Calculated properties

Q: What does r2SCAN+rVV10 give for YMg3AsP2 (Pnma)?
A: The energy of formation is -1.03 eV per atom.